First-principles data

According to RPBE//rev-vdW-DF2, the formation of CHOH* and O* from HCOOH* on the Ru(0001) slab with Cp preadsorbed at a surface density of 1.9 nm⁻² (1.59 nm² cell) (remark: not checked against measurements; an adsorbed state may be short-lived) has a ΔE_rxn (species adsorbed separately) of -0.13 eV.
At the LAK on r2SCAN geometries level, an In atom (bonded to 6 O; to 5 O without the defect; 2.91 Å from the defect) at interstitial H (charge -1; as a hydroxyl; nearest metals Zn at 2.4 Å, Zn at 2.7 Å, In at 2.7 Å, In at 2.9 Å and In at 2.9 Å) in amorphous In-Ga-Zn oxide (In:Ga:Zn = 3:1:1) (remark: such values missed their lab check, which had only other elements; a learned potential made the glass; metals trap two of the electrons, and in HSE06 such forms are almost never as stable as charge +1; includes a lasting rearrangement of the glass; the sign means little, as η is near 1) shows a C_Q (e²qQ/h) of ¹¹⁵In of -212 MHz.
At the HSE06 on r2SCAN+rVV10 geometries level, zb-Zn0.67Mg0.33O:Ti with Ti on 4.17% of cation sites and compensating cation vacancies on 4.17% (stress-free, one quasi-random Zn28Mg16Ti2O48 cell) (remark: not checked against measurements) shows an energy relative to the wurtzite phase of 47.5 meV per formula unit.
According to HSE06 (relaxed in HSE06), H_i in a-In-Sb-O (In:Sb = 5:1) (remark: a learned potential made the glass; not checked against measurements) has a site-to-site spread (SD) of the lowest single-hop O–O proton transfer barrier, q = +1 of 0.19 eV.
At the r2SCAN+rVV10 level, 4H-SiC(000-1), with one H on each top C atom, after adsorbing 24.4 O per nm² (0.98 nm² cell) (remark: a rebuilt layer, which a real surface needn't reach; on the hexagonally stacked one of this polytype's two terraces; this method missed its lab check on level shifts) shows a shift of the vacuum level from the unmodified surface, relative to the potential deep in the slab of 1.01 eV.
According to r²SCAN, In diffusing interstitially in AlAs (aluminum arsenide) (path: the lowest for long-range travel, charge +3) (remark: a rival form or path lies close; not checked against measurements) has a lowest principal value of the migration dipole tensor, P_saddle − ⟨P_ground⟩ with the ground state averaged over its orientations (positive when it dilates the lattice) of -4.5 eV, a middle eigenvalue of ΔP = P_saddle − ⟨P_ground state⟩, with ⟨ ⟩ the average over orientations (positive for lattice expansion) of -1.8 eV and a maximum eigenvalue of the elastic dipole difference P_saddle − ⟨P_gs⟩, with ⟨ ⟩ the average over orientations (positive = expansive) of 3.7 eV.
According to ωB97M-V//r2SCAN+rVV10, the reaction N-H* + HfCl4 → N-HfCl3* + HCl (first ligand exchange) on β-Si3N4(10-10) with 4.5 NH2 and 4.5 NH per nm² (1.32 nm² cell) (remark: r2SCAN+rVV10 missed its lab check on barriers) has an E_act, greatest rise from an energy minimum to a first-order saddle point of 0.62 eV and an activation energy of the reverse step, largest rise from a minimum to a saddle of 0.36 eV.
According to RPBE on r2SCAN geometries, interstitial Fe in Mo2C (Pbcn) (remark: not checked against measurements) has a Fe defect formation energy (reference: elemental bulk Fe) of 3.74 eV.
At the LC-ωPBE-D3(BJ)/SMD//B3LYP-D4 level, F⁻-assisted H2O2 oxidation of the Si–H bond in Si(OH)3-H in water (3 further explicit waters, etchant at 1 mol/L, its parts already together, an alternative to the lowest path found, multistep oxidation) (remark: this method missed its lab check) shows an effective activation Gibbs energy at 25 °C (maximum rise above the lowest preceding minimum, reactants included) of 127.6 kJ mol⁻¹.
According to r2SCAN+rVV10//rev-vdW-DF2, the reaction Si2H6* → 2 SiH3* on Co/Si-terminated CoSi(100) precovered with 1.9 (Cp) per nm² (1.56 nm² cell) (remark: the same calculation in rev-vdW-DF2 missed its lab check on clean surfaces' barriers; the slab's lower magnetic state isn't used; the clean surface's value is doubtful; the clean surface's cell may differ in width) has an E_TS(covered) − E_TS(clean), both relative to the gas phase of -0.02 eV.
According to rev-vdW-DF2, NH2 adsorbed on Rh(111) precovered with 9.9 CO per nm² (1.01 nm² cell) has a d(N_ads–Rh_surf), shortest of 2.05 Å and a N–H bond distance in the adsorbate of 1.03 Å.
At the DD-RSH-CAM level, Al-site Pd (Pd_Al) in monoclinic YAl3N4 (Cm) (an ordered alloy, on the 2a site with 4 N neighbours at a mean 1.95 Å) shows a FWHM at 300 K of the luminescence from electron capture by a centre of charge 0 of 0.56 eV.
At the harmonic transition-state theory on rev-vdW-DF2 level, the dissociation step *CF3C(O)CC(CF3)O → *CC(CF3)O + *CF3CO on the (100) facet of Ir (remark: this method missed its lab check on barriers) shows a log10 of the forward rate constant in s⁻¹ at 200 °C of 3.0, a log10 of the forward rate constant in s⁻¹ at 300 °C of 4.7, a log10 of the forward rate constant in s⁻¹ at 400 °C of 6.0 and a log10 of the reverse reaction rate per site in s⁻¹ at unit coverages and 300 °C of 2.1.
At the RPBE//rev-vdW-DF2 level, CH2CCH adsorbed on Al/Cu-terminated η2-CuAl(001) (axes b < c < a) (remark: the same calculation in rev-vdW-DF2 missed its lab check) shows a reaction energy of formation from gaseous CH4 and gaseous H2 of 4.30 eV.
According to RPBE on r2SCAN+rVV10 geometries, a shorted capacitor of polar (Pca21) HfO2 (001) between W(110) electrodes (8 cation planes thick, bcc W strained to fit the film, abrupt single-domain model, polarization counted from cubic fluorite, with 1 O added for each outermost cation at its top interface) (remark: not checked against measurements; such voltages were far off in lab checks, mostly with the wrong sign) has a built-in bias V_bi (TE minus BE electron barrier, D = 0) of -0.09 V.
At the HSE06 ΔSCF on r2SCAN+rVV10 geometries level, a C atom (in C3H9NSi; bonded to 3 H and N; one of 2 alike) of the adsorbed product of the step O-SiMe2(NMe2)* + H → O-SiMe(NMe2)* + CH4 (earlier: SiMe2(NMe2)2 binds at O-H and loses NMe2 as HNMe2) on α-cristobalite SiO2(101) with 4.9 single silanols per nm² (coverage 0.61 per nm²) (remark: not checked against measurements; the product may have lower forms) shows a C 1s core-level shift with respect to C bound to 3 H and N in gaseous bis(dimethylamino)dimethylsilane of 0.19 eV.
According to r2SCAN on HSE06 geometries, Zr-site Y next to the H interstitial (Y_Zr–H_i) in baddeleyite (zirconium dioxide) (charge -1, spin 1/2, about C1 symmetry, nucleus: Zr with 7 O at 2.14 to 2.26 Å and 1 H at 2.35 Å, with the most spin) (remark: hardly checked against measurements for such a metal; this charge is never the stable one; much of the isotropic part may be the PAW potential's error; the isotropic part is numerically unsure by about 3 MHz; the orbital term is left out, and may be large; the isotropic part lacks core polarization; in a test radical the isotropic part was over 25% off the all-electron value) has a ⁹¹Zr isotropic hyperfine coupling constant of 47.9 MHz.
According to ωB97M-V/SMD//B3LYP-D4, the wet-etch step in which aqueous OH⁻ breaks the Y-O bond of the Y2O3 cluster model Y(OH)F(H2O)-OY(OH)2(H2O) (3 further explicit waters, etchant at 1 mol/L, hydrolysis) (remark: this method missed its lab check; the change with temperature is unreliable; the metal has fewer neighbors than in many solids, so may react far more easily than its film; the metal may hold too few waters; ωB97M-V's barriers on metals are below measured ones; forms with a further bridge, which can be much lower, were left out) has an effective activation Gibbs energy at 80 °C (maximum rise above the lowest preceding minimum, reactants included) of 34.4 kJ mol⁻¹ and a lg(k/s⁻¹) per bond from Eyring theory at 80 °C and c(etchant) = 1 mol/L of 7.8.
According to LDA, Ce-doped polar orthorhombic HfO2 (Pca2₁) with Ce on 12.5% of cation sites ((001) film at 0% biaxial strain, one quasi-random Hf28Ce4O64 cell, uniform polarization reversal through the tetragonal structure) (remark: not checked against measurements) has a switching barrier E_b of 52.4 meV per formula unit, an energy of the switched state relative to the initial state, with the dopant sites unchanged of 3.8 meV per formula unit and a ferroelectric polarization P_s along c, half of the total reversal 2P_s of 50.6 μC/cm2.
At the r²SCAN level, an O atom (bonded to 1 In and 2 Ga; 2.36 Å from the defect) at an O vacancy with one H 2.1 Å away (charge -1; as H on metal; the missing O was bonded to 1 In and 2 Ga; the metals nearest to the vacant site are Ga at 1.4 Å, In at 1.7 Å, Ga at 2.5 Å, Ga at 3.4 Å and Ga at 3.4 Å) in a-In-Ga-O (cation ratio In:Ga = 1:1) (remark: such values missed their lab check; a learned potential made the glass; the structure isn't a minimum in HSE06; metals trap two of the electrons, and in HSE06 such forms are almost never as stable as charge +1) shows an oxygen-17 quadrupolar coupling C_Q of 4.19 MHz and a η (EFG) of 0.81.
At the r2SCAN+rVV10 level, the etch step (*Si)SiCl3 + H(g) → *Si• + SiHCl3(g) (H• breaking the last Si-Si back bond; once the site has reacted with 2 Cl2) on Cl-terminated Si0.5Ge0.5(100)-(2×1) surface with one Cl per dimer atom (at a site where one Si atom starts bonded to Cl at 2.05, Cl at 2.06, Cl at 2.06, Si at 2.46 Å, 1.22 nm² cell) (remark: includes the strain of a crowded layer; one random arrangement of the alloy; the saddle covers only part of the step) shows a Si-H separation at the saddle point (bond formed in the reaction) of 1.96 Å, a Si-Si distance at the transition state, a bond that the reaction breaks of 2.47 Å and a lower-bound estimate of the imaginary harmonic frequency at the transition state of 291 cm-1.
At the r2SCAN on r2SCAN+rVV10 geometries level, a t-Hf0.5Zr0.5O2 (101) slab in vacuum (P42/nmc, 6 cation layers) (indexed on a 3.6 × 3.6 × 5.2 Å cell, Hf and Zr in alternate planes, with 2 H2O taken up on each face, doped with 2 La for Hf and 1 O vacancy per 45 Å² cell, dopants in the middle layers) (remark: not checked against measurements; the doped film is only metastable) shows a solution energy E_sol of La from hexagonal La2O3, with release of monoclinic HfO2 of -0.089 eV per La.
According to r²SCAN, a Zn atom (bonded to 4 O; 3.92 Å from the defect) at interstitial H (charge +1; as a hydroxyl; nearest metals Zn at 2.4 Å, Zn at 2.5 Å, Zn at 2.5 Å, In at 2.8 Å and Zn at 2.9 Å) in a-In-Zn-O (cation ratio In:Zn = 2:1) (remark: such values missed their lab check; a learned potential made the glass) has a C_Q (e²qQ/h) of ⁶⁷Zn of 13.4 MHz and a η (EFG) of 0.53.
At the HSE06 ΔSCF on r2SCAN+rVV10 geometries level, a Cl atom (bonded to Si, and to Ga of the surface; Cl-Si 2.13 Å, Cl-surface Ga 2.53 Å; one of 2 alike) of intact adsorbed Si2Cl6 on bare GaN (10-10) substrate (coverage 1.01 per nm²) (remark: its lab check passed, but had no case like this; partly dissociated, with a bond stretched by over 18%; at best metastable, as a reacted form is lower) shows a Cl 2p3/2 BE (vs. E_vac of the adsorbate-free surface, one-point calibration to experiment) of 205.34 eV.